Computed values

RbPbAs (P63mc) by r2SCAN+rVV10 → minimum Pb–As interatomic distance 2.82 Å, minimum Rb–As interatomic distance 3.36 Å